Within RPBE at r²SCAN's lattice, the N_O–F_O complex in C-type yttria (defect charge 0, C1 point symmetry) is found to have an average N–Y bond length over 4 bonds to the defect N of 2.240 Å and an average F–Y bond length over 2 bonds to the defect F of 2.342 Å.